defect chalcopyrite mercury thiogallate was studied in DFT (r2SCAN), where its electronic permittivity by r2SCAN equals 6.13.

Within DFT (r2SCAN), Li11Mg2Ga5Al6O24 (P1) is found to have a shear modulus of 55 GPa and a Young's modulus of 139 GPa.

The (001) surface of TiAg6Al2 (I4/mmm) was studied in DFT (r2SCAN), where its work function equals 4.2 eV.

Be$_6$BPO$_4$N$_4$ (Pmn2$_1$) was studied in r²SCAN+rVV10, where its shear modulus equals 200 GPa and its Young's modulus equals 474 GPa.